First-principles data

crystal  symmetry  functional  result  lab value
Fe₂Co₃Al  P3̄m1  r2SCAN  density 7.66 g/cm³; energy above competing phases -2 meV/atom; cohesive energy 4.86 eV/atom; states at Fermi level 0.15 per eV per atom  -
Co2TaSi  Fm-3m  r2SCAN  density 10.85 g/cm³; energy above competing phases 158 meV/atom; cohesive energy 5.87 eV/atom; states at Fermi level 0.26 per eV per atom  -
In19As14Te7  P31m  r2SCAN  density 5.50 g/cm³; energy above competing phases 41 meV/atom; cohesive energy 2.91 eV/atom; states at Fermi level 0.13 per eV per atom  -
NaBa₂La₅Zn₁₆Al₈  P4/mmm  r²SCAN+rVV10  density 5.37 g/cm³; energy above competing phases 18 meV/atom; cohesive energy 3.01 eV/atom; states at Fermi level 0.48 per eV per atom  -
RuP (ruthenium monophosphide)  P2₁3  r2SCAN  density 7.58 g/cm³; energy above competing phases 124 meV/atom; cohesive energy 5.35 eV/atom; states at Fermi level 0.29 per eV per atom  RuP (Pnma): density 8.194 g/cm³ (x-ray)
Ni₂₂Ge₇Se₄  Amm2  r²SCAN+rVV10  density 8.03 g/cm³; energy above competing phases 62 meV/atom; cohesive energy 4.70 eV/atom; states at Fermi level 0.39 per eV per atom  -
NiPb₃  Pnma  r2SCAN  density 11.56 g/cm³; energy above competing phases 115 meV/atom; cohesive energy 3.16 eV/atom; states at Fermi level 0.54 per eV per atom  -
Na₂SiTe₃  P4₂/mcm  r2SCAN  density 3.36 g/cm³; cohesive energy 2.73 eV/atom  -